DFT results

Compound; System; Functional; Result
aqueous species Ce(C3H2O4)(OH)(H2O)4⁺; "distorted pentagonal bipyramidal, singlet, ligand bound by 2 carboxyl O; ligand, in any protonation state: malonate"; ωB97M-V/SMD//B3LYP-D4 with no outer waters; "Ce IAO atomic charge 1.47 e; intrinsic atomic orbital charge on the malonate ligand -1.08 e; net charge of the coordinated OH group in the intrinsic atomic orbital basis -0.21 e; average H2O ligand charge (IAO) 0.21 e; maximum hydrogen IAO charge 0.437 e"
aqueous [Ce(C2H5O7P2)(H2O)6] complex; "dodecahedral, doublet, ligand bound by 2 phosphoryl O, protonated at alcohol O and phosphoryl O; ligand, in any protonation state: 1-hydroxyethane-1,1-diphosphonate"; ωB97M-V/SMD//B3LYP-D4 with no outer waters; "Ce IAO atomic charge 1.42 e; total IAO partial charge on 1-hydroxyethane-1,1-diphosphonate -2.18 e; average H2O ligand charge (IAO) 0.13 e; maximum hydrogen IAO charge 0.427 e; Nα − Nβ on Ce 1.01"